DFT results

gas-phase reaction SiMe4 + NH3 → SiMe3(NH2) + CH4 by transition-state theory on CCSD(T)//PBE0-D3(BJ) (remark: not checked against measurements; the barrier from the reactants' complex may be much higher) -> common logarithm of the pseudo-unimolecular rate constant in s⁻¹ at 200 °C with the co-reactant at 100 Pa -21.2, common logarithm of the pseudo-unimolecular rate constant in s⁻¹ at 300 °C with the co-reactant at 100 Pa -16.8, common logarithm of the pseudo-unimolecular rate constant in s⁻¹ at 400 °C with the co-reactant at 100 Pa -13.8
gas-phase reaction Y(EtCp)3 + NH3 → Y(EtCp)2(NH2) + EtCpH by transition-state theory on ωB97M(2)//PBE0-D3(BJ) (remark: not checked against measurements; the saddle lies below the separated products; the barrier from the reactants' complex may be much higher) -> common logarithm of the pseudo-unimolecular rate constant in s⁻¹ at 200 °C with the co-reactant at 100 Pa -5.5, common logarithm of the pseudo-unimolecular rate constant in s⁻¹ at 300 °C with the co-reactant at 100 Pa -4.2, common logarithm of the pseudo-unimolecular rate constant in s⁻¹ at 400 °C with the co-reactant at 100 Pa -3.2
gas-phase reaction TiF4 + NH3 → TiF3(NH2) + HF by transition-state theory on CCSD(T)//PBE0-D3(BJ) (remark: not checked against measurements; the saddle lies below the separated products; the barrier from the reactants' complex may be much higher) -> common logarithm of the pseudo-unimolecular rate constant in s⁻¹ at 200 °C with the co-reactant at 100 Pa -4.7, common logarithm of the pseudo-unimolecular rate constant in s⁻¹ at 300 °C with the co-reactant at 100 Pa -3.3, common logarithm of the pseudo-unimolecular rate constant in s⁻¹ at 400 °C with the co-reactant at 100 Pa -2.3
the gas-phase reaction YCp3 + H2O → YCp2(OH) + CpH by transition-state theory on r²SCAN-D4//PBE0-D3(BJ) (remark: not checked against measurements; the saddle lies below the separated products; the barrier from the reactants' complex may be much higher) -> common logarithm of the pseudo-unimolecular rate constant in s⁻¹ at 200 °C with the co-reactant at 100 Pa 3.7, common logarithm of the pseudo-unimolecular rate constant in s⁻¹ at 300 °C with the co-reactant at 100 Pa 3.6, common logarithm of the pseudo-unimolecular rate constant in s⁻¹ at 400 °C with the co-reactant at 100 Pa 3.5
gas-phase reaction BCl3 + H2O → BCl2(OH) + HCl by transition-state theory on ωB97M(2)//PBE0-D3(BJ) (remark: not checked against measurements; the barrier from the reactants' complex may be much higher) -> common logarithm of the pseudo-unimolecular rate constant in s⁻¹ at 200 °C with the co-reactant at 100 Pa -2.1, common logarithm of the pseudo-unimolecular rate constant in s⁻¹ at 300 °C with the co-reactant at 100 Pa -1.2, common logarithm of the pseudo-unimolecular rate constant in s⁻¹ at 400 °C with the co-reactant at 100 Pa -0.5
gas-phase reaction MoCl5 + SiH4 → MoHCl4 + SiH3Cl by transition-state theory on ωB97M-V//PBE0-D3(BJ) (remark: not checked against measurements) -> common logarithm of the pseudo-unimolecular rate constant in s⁻¹ at 200 °C with the co-reactant at 100 Pa -3.2, common logarithm of the pseudo-unimolecular rate constant in s⁻¹ at 300 °C with the co-reactant at 100 Pa -2.1, common logarithm of the pseudo-unimolecular rate constant in s⁻¹ at 400 °C with the co-reactant at 100 Pa -1.4
the gas-phase reaction GaH3 + NH3 → GaH2(NH2) + H2 by transition-state theory on ωB97M(2)//PBE0-D3(BJ) (remark: not checked against measurements; the barrier from the reactants' complex may be much higher) -> common logarithm of the pseudo-unimolecular rate constant in s⁻¹ at 200 °C with the co-reactant at 100 Pa -4.2, common logarithm of the pseudo-unimolecular rate constant in s⁻¹ at 300 °C with the co-reactant at 100 Pa -2.8, common logarithm of the pseudo-unimolecular rate constant in s⁻¹ at 400 °C with the co-reactant at 100 Pa -1.9
gas-phase reaction SiH3Me + HF → SiH2MeF + H2 by transition-state theory on PBE0-D3(BJ) (remark: not checked against measurements; the barrier from the reactants' complex may be much higher) -> common logarithm of the pseudo-unimolecular rate constant in s⁻¹ at 200 °C with the co-reactant at 100 Pa -9.1, common logarithm of the pseudo-unimolecular rate constant in s⁻¹ at 300 °C with the co-reactant at 100 Pa -6.8, common logarithm of the pseudo-unimolecular rate constant in s⁻¹ at 400 °C with the co-reactant at 100 Pa -5.2